Crystal	Space group	Case	Method	Remark	Electron affinity (EA) [eV]
trigonal CaBi2O6(0001)	P-31m, #162	terminated by half a layer of Ca over 3 O, from the bulk band edges	DFT-r2SCAN	-	4.78
orthorhombic CaRuO4(001)	Pbcn, #60	terminated by O over O, from the bulk band edges	DFT-HSE06	-	5.28
tetragonal Sr2ZnN2(001)	I4/mmm, #139	terminated by Sr over N, from the bulk band edges	DFT-r2SCAN	The ionisation energy lies outside the usual range, so it may be wrong	0.52
MgNb2S4	Pnnm	(010) surface, ending in half a plane of Mg over 2 S, from the bulk band edges	DFT-HSE06	-	1.46
pyromorphite (Pb5(PO4)3Cl)	-	(10-10)-oriented surface, terminated by Pb over O, from the bulk band edges	DFT-HSE06	-	2.23
monoclinic BaMgMnF7(12-1)	P21/c, #14	terminated by 4 F over F, from the bulk band edges	r2SCAN+U	-	5.47
monoclinic NdP5(100)	P21/m, #11	terminated by Nd over 3 P, from the bulk band edges	DFT-HSE06	4f levels left out	3.60
Ba2CaTe3	P-3m1	(10-12) surface, ending in Ba2CaTe3 over Ba2CaTe3, from the bulk band edges	DFT-HSE06	-	2.58